Computed values

Formula; Symmetry; System; Theory; Remark; Result
MgBeS2; Cm; -; DFT (r2SCAN); -; "rms displacement along one axis at 0 K (Mg) 0.058 Å; rms displacement along one axis at 0 K (Be) 0.070 Å; rms displacement along one axis at 0 K (S) 0.050 Å"
monoclinic Ba2Pt3IrO12; C2/m, monoclinic; -; DFT (r2SCAN); -; net spin moment (with spin-orbit coupling) 0.72 μB per formula unit
monoclinic La4N2Se3; C2/c, monoclinic; Se vacancy, site 4e at 0 0.4 0.25, in the growth that favours it most; r²SCAN+rVV10 with HSE06 band edges; further charges may be stable; formation energy with Fermi level at valence band top (charge 0) 0.76 eV
monoclinic RbAuZrTe3; P21/m, monoclinic; -; r²SCAN+rVV10; -; "quadrupole coupling size (Au) 66.5 MHz; highest NQR line (Au) 34.7 MHz"
Aea2 Si2CN4(100) on top of Fd-3m C(110); -; -; r²SCAN+rVV10 with HSE06 band edges; this method missed its lab check; conduction offset (film less substrate) -0.93 eV
triclinic C4H10CaN8O6; P-1, triclinic; -; r²SCAN+rVV10 shifted to the HSE06 gap; -; Abbe number 11
La3Cu2Au; P-3m1; -; DFT (r2SCAN); -; "quadrupole coupling size (Au) 14.7 MHz; highest NQR line (Au) 7.35 MHz"
hexagonal lithium peroxide; P63/mmc, hexagonal; -; r²SCAN shifted to the HSE06 gap; -; onset of direct absorption at 10 per μm 5.50 eV
trigonal CaEu(OH)2Cl2; P3m1, trigonal; -; r²SCAN+U; -; "Curie temperature 5.0 K; mean field temperature 10 K; Curie Weiss temperature 10 K; magnon bandwidth 1.1 meV"
tetragonal Fe5Pt4; I4/mmm, tetragonal; -; r²SCAN+SOC; -; "orbital moments (spins along c, Pt) 0.092 μB; orbital moments (spins along a, Pt) 0.086 μB"
orthorhombic RaPbSi2O6; Cmcm, orthorhombic; at 300 K; DFT (r2SCAN); -; "four phonon percent of heat carrying phonons scattering 18; tunnelling percent of conductivity 21"
orthorhombic SrNb2O4; Pbcm, orthorhombic; -; HSE06+SOC; -; undoped carriers of each sign (900 K) 1.1e+15 per cm³